Simulation summary

Mg2Cd2ZnS5 (space group Cm), (010) surface, 6.0 Å film by PBEsol+D3 (remark: doubtful: it includes the strain energy of another functional's geometry) -> surface energy σ 0.8 J m-2
hexagonal Y6MnSn2 (10-10) surface (space group #189), t_film = 7.0 Å by HSE06 (remark: doubtful: it includes the strain energy of another functional's geometry) -> surface energy σ 1.1 J m-2
tetragonal Y4ScCu5 (110) surface (space group #123), t_film = 4.8 Å by HSE06 (remark: doubtful: it includes the strain energy of another functional's geometry) -> surface energy σ 1.1 J m-2
orthorhombic Nb6Mo5Cu (001) surface (space group #71), t_film = 6.7 Å by BEEF-vdW (remark: doubtful: it includes the strain energy of another functional's geometry) -> surface energy σ 2.8 J m-2
tetragonal Ir8Al (001) surface (space group #139), t_film = 7.7 Å by PBEsol -> surface energy σ 3.1 J m-2
tetragonal RuAl8 (110) surface (space group #139), t_film = 11.9 Å by PBEsol -> surface energy σ 1.2 J m-2
mitrofanovite Pt3Te4 (space group R-3m), (11-20) surface, 8.0 Å film by PBEsol -> surface energy σ 1.0 J m-2
Cd4HgSe5 (space group R3m), (11-20) surface, 8.6 Å film by PBEsol -> surface energy σ 0.3 J m-2
cubic Ta3V (110) surface (space group #225), t_film = 4.5 Å by MACE-MPA-0 (machine-learned potential) -> surface energy σ 2.2 J m-2
cubic Cr4SnS8 (001) surface (space group #216), t_film = 10.0 Å by HSE06 (remark: doubtful: it includes the strain energy of another functional's geometry) -> surface energy σ 0.3 J m-2
tetragonal Y5Au4Al (110) surface (space group #123), t_film = 5.0 Å by r2SCAN+SOC -> surface energy σ 1.1 J m-2
orthorhombic YScGe2 (010) surface (space group #26), t_film = 16.7 Å by PET-OMAD-S (machine-learned potential) -> surface energy σ 1.5 J m-2